Calculated properties

crystal  method  remark  result
the gas-phase protolysis Mo(NH2)3Cl + NH3 → Mo(NH2)4 + HCl  r²SCAN-D4//ωB97X-D3(BJ)  the same calculation in ωB97M-V missed its lab check on transition metals' reaction enthalpies  reaction enthalpy at 298 K 105.4 kJ/mol
homogeneous gas reaction of RuCl₄ with N₂O yielding RuOCl₄ and N₂ by transfer of an oxygen atom  PBE0-D3(BJ)//ωB97X-D3(BJ)  the same calculation in ωB97M-V missed its lab check on transition metals' reaction enthalpies; a ground state's spin is unsure  reaction enthalpy at 298 K -100.7 kJ/mol
gas-phase HI activation by MoI₄ through oxidative addition to yield MoHI₅  PW6B95-D3(BJ)//ωB97X-D3(BJ)  the same calculation in ωB97M-V missed its lab check on transition metals' reaction enthalpies  reaction enthalpy at 298 K 77.8 kJ/mol
the gas-phase insertion Al(CH3)2Cl + SiHCl → Al(SiHCl2)(CH3)2  ωB97M-V//ωB97X-D3(BJ)  -  reaction enthalpy at 298 K -103.2 kJ/mol; Gibbs energy of reaction at 100 °C and 1 bar -46.2 kJ/mol; Gibbs energy of reaction at 200 °C and 1 bar -30.0 kJ/mol; Gibbs energy of reaction at 300 °C and 1 bar -13.7 kJ/mol; Gibbs energy of reaction at 400 °C and 1 bar 2.5 kJ/mol